Relaxed structures from a DFT study of the reaction Ti(CH3)Cl3* → Ti(CH3)Cl2* + Cl* on Al-terminated Al3Ti(110) precovered with 3.6 CH3CH(CH2)CH3 per nm²

They can include metastable forms and reference structures, such as a clean host or a free molecule. Learned potentials proposed many of the starting structures, and made any amorphous part.

A slab (Al66C20H45Ti18), relaxed in rev-vdW-DF2 with the first 48 atoms held:
149
Lattice="10.842 0 0 -2.7105 12.9145 0 0 0 27.5" pbc="T T F"
Al 1.355 2.152 6
Al 4.066 2.152 6
Al 6.776 2.152 6
Al 9.487 2.152 6
Al -1.355 6.457 6
Al 1.355 6.457 6
Al 4.066 6.457 6
Al 6.776 6.457 6
Al -1.355 10.762 6
Al 1.355 10.762 6
Al 4.066 10.762 6
Al 6.776 10.762 6
Al 0 0 7.355
Ti 2.711 0 7.355
Al 5.421 0 7.355
Ti 8.132 0 7.355
Ti 0 4.305 7.355
Al 2.71 4.305 7.355
Ti 5.421 4.305 7.355
Al 8.132 4.305 7.355
Al 0 8.61 7.355
Ti 2.711 8.61 7.355
Al 5.421 8.61 7.355
Ti 8.131 8.61 7.355
Al 1.355 2.152 8.71
Al 4.066 2.152 8.71
Al 6.776 2.152 8.71
Al 9.487 2.152 8.71
Al -1.355 6.457 8.71
Al 1.355 6.457 8.71
Al 4.066 6.457 8.71
Al 6.776 6.457 8.71
Al -1.355 10.762 8.71
Al 1.355 10.762 8.71
Al 4.066 10.762 8.71
Al 6.776 10.762 8.71
Ti 0 0 10.066
Al 2.711 0 10.066
Ti 5.421 0 10.066
Al 8.132 0 10.066
Al 0 4.305 10.066
Ti 2.71 4.305 10.066
Al 5.421 4.305 10.066
Ti 8.132 4.305 10.066
Ti 0 8.61 10.066
Al 2.711 8.61 10.066
Ti 5.421 8.61 10.066
Al 8.131 8.61 10.066
Al 1.365 2.159 11.295
Al 1.344 10.758 11.306
Al 6.779 2.149 11.373
Al 4.073 6.459 11.365
Al 6.778 6.459 11.402
Al 9.482 6.457 11.36
Al 6.771 10.761 11.361
Al 9.504 2.139 11.499
Al 4.062 2.159 11.497
Al 1.353 6.464 11.465
Al -1.356 10.76 11.487
Al 4.051 10.763 11.493
Ti 0.005 4.329 12.743
Ti 2.706 8.587 12.735
Ti 0.001 12.913 12.735
Ti 5.439 4.315 12.759
Ti 8.116 8.602 12.761
Ti 5.419 12.907 12.771
Al 5.421 0.024 13.015
Al 8.15 4.251 12.968
Al 2.72 4.35 12.98
Al -0.008 8.567 12.956
Al 5.406 8.653 12.956
Al 8.13 12.895 12.993
Al 1.34 2.168 13.86
Al 1.369 10.75 13.88
Al 6.779 2.154 14.006
Al 9.448 6.423 13.986
Al 4.099 6.48 14.002
Al 6.772 6.451 14.045
Al 6.78 10.763 13.985
Al 4.085 2.206 14.323
Al 1.356 6.468 14.34
Al -1.357 10.698 14.305
Al 4.075 10.766 14.334
Al 9.479 2.17 14.35
H 8.015 4.269 16.12
C 3.353 2.155 16.227
H 3.473 9.227 16.246
H 2.71 1.257 16.32
C 9.879 2.175 16.345
H 2.669 3.025 16.289
H 3.631 5.358 16.326
C 1.105 6.754 16.341
C 3.841 10.269 16.291
C -0.893 10.958 16.265
H 8.543 8.567 16.407
H -0.683 12.04 16.356
H 5.767 0.789 16.54
H -0.087 2.829 16.524
H 0.012 6.786 16.515
H 1.469 7.781 16.545
H 0.064 10.444 16.493
H 10.215 1.143 16.567
H 5.936 9.891 16.645
H 5.579 12.401 16.578
H 3.017 10.867 16.729
H 7.911 10.931 16.943
H 7.859 1.972 17.082
C 8.374 4.056 17.141
H 1.392 4.755 17.114
C 5.084 10.355 17.188
C 8.755 2.583 17.31
H 4.992 3.054 17.315
H 9.249 4.704 17.33
C 1.737 5.782 17.348
C 3.265 5.804 17.269
H 3.638 6.841 17.324
C -1.956 10.538 17.289
C 4.319 2.18 17.421
C 8.773 9.017 17.388
C 5.17 0.915 17.46
C 5.44 11.807 17.499
H 4.527 0.023 17.561
H -1.116 8.585 17.739
H 7.578 4.351 17.844
H 3.731 5.237 18.089
H 7.983 8.714 18.094
H 6.36 11.882 18.096
H 4.629 12.274 18.078
H 5.865 0.93 18.314
H 4.718 8.502 18.296
C 4.896 9.569 18.492
H -1.645 12.255 18.607
C 3.543 2.32 18.738
H 2.897 3.21 18.737
C -1.671 11.155 18.663
C 9.156 2.307 18.765
C 1.276 6.113 18.774
H 9.417 1.249 18.914
H 2.896 1.44 18.891
H 0.179 6.086 18.853
H 10.036 2.913 19.039
H -0.692 10.814 19.042
H 1.609 7.125 19.059
H 5.783 9.653 19.141
H 4.03 9.96 19.052
H 8.406 10.868 19.403
H 8.341 2.562 19.461
H 1.689 5.402 19.508
H 4.226 2.391 19.601
